DFT results

HfCpNCl adsorbed on Hf/N-terminated HfN(100); rev-vdW-DF2; nearest-neighbour Hf_ads–N_surf distance: 2.21 Å; shortest adsorbate-surface Hf-Hf bond length: 3.00 Å; nearest-neighbour Cl_ads–Hf_surf distance: 2.63 Å; nearest-neighbour N_ads–Hf_surf distance: 1.98 Å; longest hafnium-carbon bond length in the adsorbate: 2.62 Å; maximum C–C bond distance in the adsorbate: 1.44 Å